Q: What does RPBE//rev-vdW-DF2 give for CH3CH2CH2C* → CH3CH2CHC* + H* on Al/Ir-terminated IrAl(110) (remark: not checked against measurements)?
A: The energy of reaction with all species adsorbed separately is 0.00 eV.

Q: What does optB88-vdW//rev-vdW-DF2 give for splitting of SiH3OC(CH3)(CHC(CH3)(O))* on Mo(110) into co-product adsorbates acetylacetonate (acac*) and SiH3* (acac: acetylacetonate) (remark: not checked against measurements; a lower, chelated state may have been missed)?
A: The energy of reaction with all species adsorbed separately is -0.65 eV.

Task: estimate the RPBE//r2SCAN+rVV10 result for the ligand transfer F* + HBr → Br* + HF, which hands Br to a top Zn atom (originally bonded to 5 F) on (110) facet of ZnF2 (lateral cell area of 1.65 nm²) (remark: not checked against measurements).
Answer: reaction energy from the separated reactants to the separated products -0.07 eV, reaction energy before product desorption, relative to the separated reactants -0.32 eV, desorption energy of the product molecule 0.25 eV and ΔE_rxn (separated reactants → separated products, lowest-energy surface configuration found) -0.20 eV

Task: estimate the rev-vdW-DF2 result for CH2CHCHCH2* + O* → CH2CHCCH2* + OH* on Ir(211) (remark: not checked against measurements).
Answer: energy of reaction with all species adsorbed separately 0.49 eV

Q: What does rev-vdW-DF2 give for the reaction Cu(P(CH3)3)(Cp)* + O* → Cu(cyclo[CCHCHCHCH])(P(CH3)3)* + OH* on Cu(111) (remark: this method puts whole depositions too far uphill)?
A: The energy of reaction with all species adsorbed separately is -1.01 eV.

Q: What does optB88-vdW//rev-vdW-DF2 give for the reaction CH3NCCH2* → CH2CNCH2* + H* on Si-terminated CoSi2(111) (remark: not checked against measurements)?
A: The energy of reaction with all species adsorbed separately is 1.05 eV.

Task: estimate the ωB97M-V//r2SCAN+rVV10 result for the reaction O-H* + HfI4 → O-HfI3* + HI on amorphous SiO2 surface bearing 4.1 OH groups per nm² (lateral cell area: 1.45 nm²) (remark: not checked against measurements; one patch of a glass that a learned potential made; the slab has a lower form).
Answer: final-state energy with products adsorbed, relative to reactants at infinite separation -1.09 eV, reaction energy from the separated reactants to the separated products -0.80 eV and desorption energy E_des of the gas-phase product 0.30 eV

Q: What does optB88-vdW//rev-vdW-DF2 give for the reaction Ti(CH3CH(CH3)O)3(CH3C(CH3)O)* → Ti(CH3CH(CH3)O)3* + CH3C(CH3)O* on Si-terminated C49-TiSi2(021) (axes a < c < b) (remark: this method puts whole depositions too far uphill; the surface itself rearranges)?
A: The energy of reaction with all species adsorbed separately is 0.23 eV.

Task: estimate the rev-vdW-DF2//r2SCAN+rVV10 result for the reaction RuO4 → RuO3* + O* at a full inhibitor layer of 3-hexyne (bound by hexyne → C6H9* + ½ H2; 3.2 per nm²), less one molecule per cell, on clean Ru(0001) surface (lateral cell area: 1.57 nm²) (remark: not checked against measurements; other bonds change too).
Answer: final-state energy with products adsorbed, relative to reactants at infinite separation -4.42 eV

Q: What does rev-vdW-DF2 give for dissociation of adsorbed CH3NH2 into CH2NH2* and H* on Al-terminated RuAl(100) (remark: not checked against measurements; the program warned about an electronic state)?
A: The energy of reaction with all species adsorbed separately is 0.03 eV.

Q: What does ωB97M-V//r2SCAN+rVV10 give for the reaction iPrOH → OiPr* + H* (by O-H scission; iPrOH = isopropanol) on amorphous HfO2 surface bearing 6.7 OH groups per nm² (lateral cell area: 1.19 nm²) (remark: not checked against measurements; one patch of a glass that a learned potential made)?
A: The final-state energy with products adsorbed, relative to reactants at infinite separation is -1.10 eV.

Task: estimate the HSE06-D3(BJ)//r2SCAN+rVV10 result for the reaction O-GaMe2* + H2O → O-GaMe(OH)* + CH4 (co-reactant's ligand exchange; following O-H* + GaMe3 → O-GaMe2* + CH4; the grafted Ga is bonded to two O of the surface) on amorphous InGaZnO4 with 6.9 OH groups per square nanometer (1.16 nm² slab cell) (remark: not checked against measurements; one patch of a glass that a learned potential made; other bonds change too).
Answer: reaction energy from separated reactants to separated products -0.72 eV, reaction energy ΔE, separated reactants → adsorbed products (before desorption) -0.97 eV and desorption energy E_des (gaseous product) 0.24 eV

Q: What does RPBE//r2SCAN+rVV10 give for the reaction SiHCl(g) → SiHCl* (addition to dangling bonds; the Si atom bridges the two sites) at two bonded surface atoms (bare Si and bare C) on otherwise H-terminated 4H-SiC(11-20) (1.07 nm² slab cell) (remark: not checked against measurements)?
A: The overall reaction energy, from the separated reactants to the product is -2.02 eV.

Q: What does optB88-vdW//r2SCAN+rVV10 give for the reaction Mo(MeCp)(CO)2(NO) → Mo(MeCp)(CO)(NO)* + CO (Mo(MeCp)(CO)2(NO) = dicarbonyl(methylcyclopentadienyl)(nitrosyl)molybdenum) on β-Si3N4(0001) surface terminated with 6.0 OH nm⁻² and 6.0 NH nm⁻² (lateral cell area: 1.50 nm²) (remark: not checked against measurements; the slab has a lower form)?
A: The final-state energy with products adsorbed, relative to reactants at infinite separation is 0.53 eV, the reaction energy from the separated reactants to the separated products is 0.65 eV and the desorption energy E_des of the gas-phase product is 0.12 eV.

Q: What does RPBE//rev-vdW-DF2 give for the reaction Ti(N(CH3)2)2(NH)* → Ti(N(CH3)2)2* + NH* on N/Ti-terminated TiN(100) (remark: this method puts whole depositions too far uphill)?
A: The energy of reaction with all species adsorbed separately is 1.79 eV.

Task: estimate the optB88-vdW//r2SCAN+rVV10 result for the reaction O-H* + Ru(C6H6)(chd) → O-Ru(chd)(C6H6·H)* (Ru(C6H6)(chd) = (benzene)(1,3-cyclohexadiene)ruthenium) on Cu2O(100) with 5.6 bridging OH per nm² (a model of copper's native oxide) (1.43 nm² cell) (remark: not checked against measurements).
Answer: final-state energy with products adsorbed, relative to reactants at infinite separation 0.14 eV

Q: What does ωB97M-V//r2SCAN+rVV10 give for the reaction [C4H12NSi]* + Mo(cht)(CO)3 → [C4H12NSi]Mo(cht)(CO)2* + CO (Mo(cht)(CO)3 = tricarbonyl(cycloheptatriene)molybdenum) at a full inhibitor layer of bis(dimethylamino)dimethylsilane (bound by SiMe2(NMe2)2 + H* → SiC4H12N* + C2H7N; 1.8 per nm²), less one molecule per cell, on amorphous Al2O3 surface bearing 7.2 OH groups per nm² (lateral cell area: 1.11 nm²) (remark: not checked against measurements; one patch of a glass that a learned potential made; the slab has a lower form)?
A: The reaction energy from the separated reactants to the separated products is 0.24 eV.

Task: estimate the r2SCAN+rVV10 result for the reaction MoO2Cl2 → MoOCl2* + O* at a full inhibitor layer of pyridine (bound by pyridine → C5H4N* + ½ H2; 4.7 per nm²) on clean W(110) surface (lateral cell area: 1.48 nm²) (remark: not checked against measurements; the inhibitors move aside, over an unknown barrier).
Answer: final-state energy with products adsorbed, relative to reactants at infinite separation -2.20 eV

Task: estimate the RPBE//rev-vdW-DF2 result for the reaction CH3C* → CH3* + C* on Si-terminated TaSi2(10-12) (remark: not checked against measurements; the surface itself rearranges).
Answer: energy of reaction with all species adsorbed separately 0.69 eV

Q: What does RPBE//rev-vdW-DF2 give for the reaction SiF* → F* + Si* on Si/Ti-terminated Ti5Si3(0001) (remark: not checked against measurements; its magnetic state may differ from rev-vdW-DF2's; the program warned about an electronic state)?
A: The energy of reaction with all species adsorbed separately is -0.92 eV.

Q: What does RPBE//rev-vdW-DF2 give for the reaction AlH* → Al* + H* on Al-terminated γ-TiAl(110) (remark: this method puts whole depositions too far uphill)?
A: The energy of reaction with all species adsorbed separately is 0.26 eV.

Q: What does optB88-vdW//r2SCAN+rVV10 give for the reaction [C4H9O3P]H* + Hf(NMe2)4 → [C4H9O3P]Hf(NMe2)3* + HNMe2 (Hf(NMe2)4 = tetrakis(dimethylamido)hafnium) at a full inhibitor layer of butylphosphonic acid (bound by BuPO3H2 + OH* → PC4H10O3* + H2O; 4.7 per nm²) on amorphous Ta2O5 with 4.7 OH per nm² (1.27 nm² cell) (remark: not checked against measurements; one patch of a glass that a learned potential made; the separated products may be too high; the slab has a lower form)?
A: The reaction energy from the separated reactants to the separated products is -0.11 eV.

Task: estimate the RPBE//rev-vdW-DF2 result for the reaction Al(CH3)2(Cp)* → Al(CH3)2* + (Cp)* on Al/Sc-terminated Al3Sc(111) (remark: this method puts whole depositions too far uphill).
Answer: energy of reaction with all species adsorbed separately -1.09 eV

Task: estimate the r2SCAN+rVV10 result for the reaction SiH3* + H* → SiH2* + H2(g) (elimination from an adsorbed fragment; the group's H leaves with the other site's H) at the two atoms of one dimer (Ge-SiH3 and Ge-H) on otherwise H-covered Ge(001)-2×1 (2.56 nm² cell) (remark: not checked against measurements; the path's product lies well above the lowest).
Answer: ΔE(ads. products), pre-desorption reaction energy 2.28 eV

Task: estimate the RPBE//rev-vdW-DF2 result for the dissociation of adsorbed SiFI into adsorbed SiI and F on Ni/Si-terminated NiSi(010) (b < a < c setting) (remark: not checked against measurements).
Answer: energy of reaction with all species adsorbed separately -0.31 eV

Q: What does RPBE//rev-vdW-DF2 give for the reaction Pt(CH3)3(Cp)* → Pt(CH3)3* + (Cp)* on Si-terminated PtSi(011) (axes b < a < c) (remark: this method puts whole depositions too far uphill)?
A: The energy of reaction with all species adsorbed separately is -1.53 eV.

Q: What does rev-vdW-DF2 give for the reaction Co(iPr-amd)2* → Co(iPr-amd)* + iPr-amd* on Co(0001) (iPr-amd: N,N'-diisopropylacetamidinate) (remark: this method puts whole depositions too far uphill)?
A: The energy of reaction with all species adsorbed separately is -0.56 eV.

Q: What does rev-vdW-DF2//r2SCAN+rVV10 give for the etch step (*Ge)2SiCl2 → the surface without it + SiCl2(g) (SiCl2 leaving; once the site has reacted with 1 Cl2; Ge in place of three of the site's Si neighbours) on Si(100)-(2×1), with one Cl on each dimer atom (1.18 nm² cell) (remark: not checked against measurements; includes the strain of a crowded layer)?
A: The reaction energy with the adsorbed products as the final state is 0.60 eV.

Task: estimate the optB88-vdW//rev-vdW-DF2 result for the elementary step COOH* + * → CO* + OH* on Pt(111) (remark: not checked against measurements).
Answer: energy of reaction with all species adsorbed separately 0.14 eV

Task: estimate the RPBE//rev-vdW-DF2 result for the reaction hfac* + NH3* → Hhfac* + NH2* on Rh(211) (Hhfac: hexafluoroacetylacetone (enol), hfac: hexafluoroacetylacetonate) (remark: not checked against measurements).
Answer: energy of reaction with all species adsorbed separately -0.47 eV

Task: estimate the optB88-vdW//rev-vdW-DF2 result for the surface reaction SiI3OH_ads → SiI2OH_ads + I_ads on tetragonal MoSi2(110) terminated by both Mo and Si atoms (remark: not checked against measurements).
Answer: energy of reaction with all species adsorbed separately -0.75 eV

Q: What does rev-vdW-DF2 on r2SCAN+rVV10 geometries give for the reaction Si-N + HF → Si-F + H-N of one molecule with one Si-N bond in vitreous Si4O5N2 (cleavage of one typical 1.71 Å bond between the attacked Si (bonded to 1 O, 3 N) and N (bonded to 3 Si, at 113° and 119° to the cleaved bond)) (remark: the same calculation in r2SCAN+rVV10 missed its lab check on reaction energies; a learned potential made the glass; the attacked bond doesn't fully break)?
A: The ΔE_r with respect to the isolated gas molecule and the empty glass host (exothermic if < 0) is 0.39 eV.